Compound & Symmetry & Case & Functional & Remark & Result \\
\hline
PtS2(001) surface & No. 227 & 5.0 Å film & HISS+SOC & doubtful: it includes the strain energy of another functional's geometry & surface energy γ 1.01 J m⁻² \\
ZnTe & P6422 & As substituting for Zn, 1 in 12 & r2SCAN meta-GGA & - & substitutional energy 2.26 eV \\
Au2Ag3Zn6(100) surface & No. 12 & 18.7 Å film & r2SCAN meta-GGA & - & surface energy γ 0.75 J m⁻² \\
HfAgGe2(100) surface & No. 129 & 7.7 Å film & r²SCAN+SOC & - & WF 4.58 eV \\
RbScHgBr6 & No. 149 & neutral interstitial H atom, 27-atom cell & HSE06 hybrid DFT & doubtful: a missing or small moment may come from starting with too little spin, or none & calculated width of the largest electronic gap close to EF 2.461 eV; calculated HOMO-LUMO energy gap ΔEHL 0.000 eV \\
Rb2MgFeH6 & No. 164 & - & DFT (PBEsol) & without LO-TO splitting & ω_max(Γ) 1629 cm^-1 \\
Sc5IrZn4 & No. 123 & - & r2SCAN meta-GGA & - & lattice parameter a 3.297 Å; lattice constant c 16.61 Å; crystal density 6.240 g/cm³; mean distance to the closest neighbouring atom 2.849 Å; shortest interatomic contact 2.800 Å \\
AgCoF4 & No. 65 & - & PBEsol+SOC & not the ground state & net spin moment 0.66 μB/atom \\